Calculated properties

## vanadium oxide V₃O₄ in I4₁/amd
r²SCANh results
formation energy: -2.8 eV per atom

## magnesium zirconium oxide Mg₂ZrO₃ in P6₃/mmc
r2SCAN results
density: 5.05 g/cm³
energy above competing phases: 79 meV/atom
cohesive energy: 5.81 eV/atom

## TaCo2As3 in Pnma
r²SCAN+rVV10 results
density: 9.25 g/cm³
energy above competing phases: 174 meV/atom
cohesive energy: 4.80 eV/atom
states at Fermi level: 0.35 per eV per atom

## intermetallic CoGaAl₂ in P3̄m1, NM calculation
r2SCAN results
density: 5.50 g/cm³
cohesive energy: 3.94 eV/atom
states at Fermi level: 0.179 per eV per atom

## magnesium ruthenium oxide Mg₃RuO₅ in Cmcm
r2SCAN results
density: 4.68 g/cm³
cohesive energy: 5.11 eV/atom

## Ti3VMn2C in P4/mmm
PBEsol+DMFT at 600 K with a fixed double counting, paramagnetic results
paramagnet's gap by DMFT: 0.0 eV
mass enhancement by DMFT: 1.33
electronic heat capacity coefficient γ by DMFT, per formula unit: 25.6 mJ/(mol K²)
largest instantaneous local moment along one axis by DMFT: 2.03 μB
paramagnet's largest lasting local moment along one axis by DMFT: 0.42 μB

## zirconium titanium silicide ZrTi₂Si in P4/mmm
r2SCAN results
volume: 18 Å³ per atom

## Zr₃Sb₂O₁₀ in P1̄
r2SCAN results
density: 6.00 g/cm³
energy above competing phases: 38 meV/atom
cohesive energy: 6.18 eV/atom

## SrSc2IrO6 in P1
r2SCAN results
density: 6.40 g/cm³
energy above competing phases: 82 meV/atom
cohesive energy: 6.19 eV/atom
states at Fermi level: 0.07 per eV per atom

## gold scandium tin sulfide Au₂Sc₂SnS₄ in P3̄m1
r²SCAN+rVV10 results
volume: 21 Å³ per atom

## SrGePN₃ in P2₁/c
r2SCAN results
magnetic moment: 0.0 μB per atom

## ruthenium iridium tantalum selenide RuIrTaSe₆ in Pmn2₁
r²SCAN+rVV10 results
calculated least direct gap: 0.29 eV